Task: estimate the SCAN result for strontium europium titanium oxide (SrEuTi2O6) [#225].
Answer: net magnetic moment μ 0.70 μ_B/atom

Task: estimate the GGA-PBEsol result for an oxygen substitutional on nitrogen (O_N) (next to 3 Ti and 3 W) in titanium tantalum tungsten nitride (Ti2TaWN4) [#156] (1 in 16).
Answer: near-Fermi-level density of states (DOS, window half-width ≈ 0.4 eV) 0.386 states/eV per atom

Task: estimate the r²SCAN result for AlInGa4N6 [Cmm2] (remark: doubtful: it includes the strain energy of another functional's geometry).
Answer: E_f -0.30 eV per atom

Task: estimate the DFT-LDA result for TiGeSi(010) surface [#43] (10.7 Å film).
Answer: mean nearest-neighbour distance 2.547 angstrom, z_max − z_min of the slab's atomic positions 8.760 angstrom and closest atom–atom distance 2.517 angstrom

Task: estimate the PET-MAD-S 1.6 (machine-learned potential) result for B substituting for P in Ir2P [Fm-3m] (1 in 8).
Answer: ΔE_sub 1.55 eV

Q: What does PET-OMAD-S (machine-learned potential) give for the (001) surface of B20 NiSi [P213] (9.0 Å film)?
A: The surface energy per unit area is 0.98 J/m2.

Task: estimate the GGA-PBEsol result for a thin (110)-oriented layer of intermetallic Na3Bi (about 13 Å thick).
Answer: a 5.375 angstrom, lattice constant b 7.602 angstrom, mean nearest-neighbour distance 3.202 angstrom and thickness t measured between outermost atomic centres 11.31 angstrom

Task: estimate the PBEsol+D3(BJ) result for the (001) surface of LiH [Fm-3m] (16.1 Å film) (remark: doubtful: it includes the strain energy of another functional's geometry).
Answer: surface energy per unit area 0.77 J/m2

Q: What does PBE+D3 give for zinc tin bromide (ZnSnBr6) [#146]?
A: The cell volume per atom is 29.9 Å3/atom.

Task: estimate the GGA-PBE result for a (010)-oriented surface of tungsten molybdenum silicide (W3MoSi8) [#71] (7.9 Å film).
Answer: mean nearest-neighbour distance 2.550 angstrom, z_max − z_min of the slab's atomic positions 6.367 angstrom and closest atom–atom distance 2.531 angstrom

Q: What does GGA-PBEsol give for a 2D sheet of ScSbSeTe2 (remark: doubtful)?
A: The CBM depth below vacuum is 3.53 eV.

Task: estimate the GGA-PBE result for the (010) surface of Al3PAs2 [Imm2] (6.0 Å film).
Answer: IP 5.55 eV

Q: What does GGA-PBEsol give for intermetallic BaCaAl8 [#65]?
A: The near-Fermi-level density of states (DOS, window half-width ≈ 0.4 eV) is 0.301 states/eV per atom.

Task: estimate the GGA-PBEsol result for the (100) surface of FeNiB2 [Pmn21] (7.7 Å film) (remark: doubtful).
Answer: surface energy per unit area 3.39 J/m2

Q: What does r²SCAN give for a thin (110)-oriented layer of intermetallic TaNi2 (about 11 Å thick, with Fe for the outermost Ni)?
A: The net magnetic moment μ is 0.49 μ_B/atom.

Task: estimate the GGA-PBEsol result for an indium substitutional on silicon (In_Si) in Heusler Co2MnSi [#225] (1 in 8).
Answer: near-Fermi-level density of states (DOS, window half-width ≈ 0.4 eV) 0.403 states/eV per atom, total magnetization of the cell 39 Bohr magnetons and highest spin moment of any atom 2.879 Bohr magnetons